Calculated properties

crystal & system & functional & remark & result \\
\hline
reaction AlH(acac)* → Al(acac)* + H* on Mo(110) & acac: acetylacetonate & rev-vdW-DF2 & this method missed its lab check; no saddle, as the path falls straight to the products & barrier along the proposed path, relative to the adsorbed reactant 0.12 eV \\
SiFN(CH$_3$)$_2$* dissociation to N(CH$_3$)$_2$* and SiF* on the silicon-terminated hexagonal MoSi$_2$(10$\bar{1}$1) surface & - & optB88-vdW//rev-vdW-DF2 & the same calculation in rev-vdW-DF2 missed its lab check; no saddle was found on the path & barrier along the proposed path, relative to the adsorbed reactant 0.51 eV \\
splitting of surface-bound SiO into adsorbed oxygen and silicon atoms on Al-terminated Al$_3$Ti(110) & - & r2SCAN+rVV10//rev-vdW-DF2 & the same calculation in rev-vdW-DF2 missed its lab check; no saddle, as the path falls straight to the products; the top lies below the separated reactants or products & barrier along the proposed path, relative to the adsorbed reactant -0.13 eV; barrier along the proposed path, relative to the gas-phase reactant -2.96 eV \\
the reaction cyclo[CCCCHCHCH]* → CCHCHCHCC* on Ru(10-15) & - & RPBE//rev-vdW-DF2 & no saddle, as the path falls straight to the products & barrier along the proposed path, relative to the adsorbed reactant 0.48 eV \\
Rh(PF$_3$)$_3$* → Rh(PF$_3$)$_2$* + PF$_3$* on Rh(111) & - & optB88-vdW//rev-vdW-DF2 & the same calculation in rev-vdW-DF2 missed its lab check; a bond is so stretched that an adsorbate may be little more than its pieces; the path may not begin at the reactant's pose; no saddle, as the path falls straight to the products; the top lies below the separated reactants or products & barrier along the proposed path, relative to the adsorbed reactant -0.04 eV \\
reaction Ni(cyclo[C(CHCH3)CHCHCHCH])(EtCp)* → Ni(EtCp)* + cyclo[C(CHCH3)CHCHCHCH]* on Al/Ni-terminated NiAl(110) & - & RPBE//rev-vdW-DF2 & no saddle, as the path falls straight to the products & barrier along the proposed path, relative to the adsorbed reactant 0.13 eV \\
reaction Ti(N(CH3)2)3* → Ti(N(CH3)2)2* + N(CH3)2* on Si-terminated C54-TiSi2(111) & - & optB88-vdW//rev-vdW-DF2 & the same calculation in rev-vdW-DF2 missed its lab check; no saddle, as the path falls straight to the products & barrier along the proposed path, relative to the adsorbed reactant 0.24 eV \\
Ta(CH$_{3}$O)$_{5}$* → Ta(CH$_{3}$O)$_{4}$* + CH$_{3}$O* on Al-terminated Al$_{3}$Ta(110) & - & rev-vdW-DF2 & this method missed its lab check; no saddle, as the path falls straight to the products & barrier along the proposed path, relative to the adsorbed reactant 0.41 eV; barrier along the proposed path, relative to the gas-phase reactant -2.99 eV \\
reaction Ir(cyclo[CCH2CH2CHCHCH2CH2CH])(Cp)* → Ir(Cp)* + cyclo[CCH2CH2CHCHCH2CH2CH]* on Ir(111) & - & RPBE//rev-vdW-DF2 & no saddle was found on the path & barrier along the proposed path, relative to the adsorbed reactant 1.25 eV \\
splitting of SiH$_3$SiHSiH$_3$* into SiH$_3$SiH* + SiH$_3$* on the mixed cobalt/silicon-terminated CoSi$_2$(110) surface & - & rev-vdW-DF2 & this method missed its lab check; an adsorbate has partly split; the barrier may be far too high, as the path may not begin at the reactant's lowest pose; no saddle, as the path falls straight to the products & barrier along the proposed path, relative to the adsorbed reactant 0.67 eV \\
reaction TiHCpCl2* → TiCpCl2* + H* on Al-terminated γ-TiAl(110) & - & RPBE//rev-vdW-DF2 & may include the slab's own magnetism; no saddle was found on the path & barrier along the proposed path, relative to the adsorbed reactant 0.01 eV \\
SiHF$_3$* → SiF$_3$* + H* on W(110) & - & rev-vdW-DF2 & this method missed its lab check; it probably has a faster way to split; no saddle was found on the path & barrier along the proposed path, relative to the adsorbed reactant 0.05 eV; barrier along the proposed path, relative to the gas-phase reactant -0.17 eV \\
AlCl3* → AlCl2* + Cl* on the Al-terminated RuAl(100) surface & - & r2SCAN+rVV10//rev-vdW-DF2 & the same calculation in rev-vdW-DF2 missed its lab check; no saddle was found on the path & barrier along the proposed path, relative to the adsorbed reactant 0.69 eV; barrier along the proposed path, relative to the gas-phase reactant -1.97 eV \\
reaction Sc(Me-amd)(Cp)* → Sc(Cp)* + Me-amd* on Al/Sc-terminated Al3Sc(111) & Me-amd: N,N'-dimethylacetamidinate & RPBE//rev-vdW-DF2 & no saddle, and the path may rise further; the top lies below the separated reactants or products & barrier along the proposed path, relative to the adsorbed reactant 0.64 eV \\
reaction Al(C2H5)2(Cp)* → Al(C2H5)2* + (Cp)* on Al/Co-terminated CoAl(110) & - & RPBE//rev-vdW-DF2 & the program warned about an electronic state; no saddle was found on the path & barrier along the proposed path, relative to the adsorbed reactant 0.26 eV; barrier along the proposed path, relative to the gas-phase reactant -0.63 eV \\
surface reaction Ta(NH)F(ads) → Ta(HF)N(ads) on N-terminated ε-TaN(10$\bar{1}$1) & - & optB88-vdW//rev-vdW-DF2 & the same calculation in rev-vdW-DF2 missed its lab check; no saddle, and the path may rise further; the top lies below the separated reactants or products & barrier along the proposed path, relative to the adsorbed reactant 2.81 eV \\